First-principles data

When neutral antisite palladium on the aluminum sublattice in Pt₂PdAl in P4/mbm, tetragonal (32-atom cell) is calculated with r2SCAN, the average outward movement of the atoms coordinating the defect site is 0.077 Å and the largest displacement of a host atom is 0.110 Å.
We ran HSE06 on a chromium-on-iridium substitution in CaIrO₃ in P6₃22, hexagonal (1 in 6) and found that its net magnetic moment of the simulation cell (spin only) is 1 μ_B and its largest single-site spin moment (m_max) is 2.165 μ_B.
We ran HSE06 on a neutral niobium vacancy defect in NbIrCo₄ in F4̄3m, cubic (24-atom cell) (remark: doubtful: the cells may be in different spin or electronic states, so their differences needn't come from the stated change) and found that its density of states N(E) averaged over approximately EF ± 0.4 eV is 0.439 states/eV per atom, its spin polarization near EF is -34.93 % and its net magnetic moment of the simulation cell (spin only) is 33.86 μ_B.
When the (010) surface plane of ordered Hg₀.₄Zn₀.₆S in Imm2, orthorhombic (9.9 Å film) is calculated with LDA, the E_vac − E_VBM is 5.79 eV.
We ran r2SCAN on Na substituting for K in KNbO3 in Amm2 (1 in 6) and found that its a-axis length is 3.956 Å, its cell length b is 5.697 Å, its c is 5.732 Å, its average nearest-neighbor distance at the 12-coordinate dopant site is 2.838 Å and its volume change per atom is -0.741 %.
We ran PBEsol on the (0001) surface of Mg3Zr2 in R-3m (12.9 Å film) and found that its workfunction is 4.15 eV.
We ran rVV10 on a neutral tellurium vacancy defect (site 6 of 6) in BiInSb₂Te₆ in P1, triclinic (30-atom cell, from the pure elements) and found that its energy of formation is 1.69 eV.
We ran MS1 on a neutral Pt-on-Ge antisite (4-fold site) in Ca2Cu4PtGe3 in P-4m2 (30-atom cell, from the pure elements) (remark: doubtful: it includes the strain energy of another functional's geometry) and found that its energy of formation is -0.11 eV.
We ran PET-MAD-S 1.6 (machine-learned potential) on Zr4Mo3WSi4 in C2/m and found that its incompressibility is 160 GPa.
We ran HSE12+SOC on the (100) surface plane of Ca₂CdSb₂ in Cmc2₁, orthorhombic (9.2 Å film) and found that its E_vac − E_VBM is 4.27 eV.
When a neutral silicon vacancy defect (site 2 of 3) in Ca₂TaPt₃Si₄ in P4̄m2, tetragonal (40-atom cell, from the pure elements) is calculated with LDA (remark: doubtful: it includes the strain energy of another functional's geometry), the energy of formation is 1.99 eV.
When a gold-on-nickel substitution (next to 4 Fe and 8 Ni) in FeCo₂Ni₂ in I4mm, tetragonal (25% Au) is calculated with PBEsol+SOC, the density of states N(E) averaged over approximately EF ± 0.4 eV is 1.033 states/eV per atom, the net magnetic moment of the simulation cell (spin only) is 13.45 μ_B, the largest single-site spin moment (m_max) is 2.652 μ_B and the largest magnitude of the atomic orbital moment μL is 0.070 μ_B.
We ran optB88-vdW on a neutral rubidium vacancy defect in Rb₂TeO₂F₄ in I4/m, tetragonal (36-atom cell) and found that its net magnetic moment of the simulation cell (spin only) is 1 μ_B and its largest single-site spin moment (m_max) is 0.122 μ_B.
When the (100) surface plane of CaMgAuAl in C2/m, monoclinic (10.3 Å film) is calculated with HSE12s (remark: doubtful: it includes the strain energy of another functional's geometry), the surface energy per unit area is 0.69 J/m^2.
When neutral antisite nickel on the cobalt sublattice in Rb₂CoNi₂S₄ in Fmmm, orthorhombic (36-atom cell) is calculated with PBEsol, the calculated ε(lowest unoccupied) − ε(highest occupied) is 0.000 eV.
When a neutral helium interstitial in Zn₃Ga₃Al in R3̄, rhombohedral (28-atom cell, from the pure elements) is calculated with PBEsol, the energy of formation is 2.02 eV.
We ran r2SCAN+SOC on the (100) surface plane of TaPd₂Cu in I4/mmm, tetragonal (3.8 Å film) and found that its workfunction is 4.93 eV.
When a (010) film of MgTe (about 14 Å thick, with S for the outermost Te) is calculated with r2SCAN, the electron affinity is 3.16 eV.
When BaRhBiO₆ in P312, trigonal is calculated with sX-LDA, the largest single-site spin moment (m_max) is 1.344 μ_B.
We ran HSE06 on a neutral oxygen vacancy defect (site 3 of 4) in Ba₂Ti₅O₉ in P4/mmm, tetragonal (32-atom cell, from the pure elements) (remark: doubtful: it includes the strain energy of another functional's geometry) and found that its energy of formation is 5.46 eV.
We ran r2SCAN+D4 on the (101) surface plane of CaCu₄Zn₂ in I4/mmm, tetragonal (7.8 Å film) and found that its surface energy per unit area is 1.59 J/m^2.
We ran BLYP on IrGaO₄ in I4₁md, tetragonal and found that its density of states N(E) averaged over approximately EF ± 0.4 eV is 0.379 states/eV per atom.
When a platinum-on-silver substitution in La₆AgGa in C2/m, monoclinic (1 in 4) is calculated with rev-vdW-DF2 (remark: doubtful: it includes the strain energy of another functional's geometry), the ΔE_sub is -1.30 eV.
We ran r2SCAN on an arsenic-on-oxygen substitution (site 2 of 7) in triclinic Mg₂V₂O₇ (7.14% As) and found that its net magnetic moment of the simulation cell (spin only) is 1.001 μ_B and its largest single-site spin moment (m_max) is 0.892 μ_B.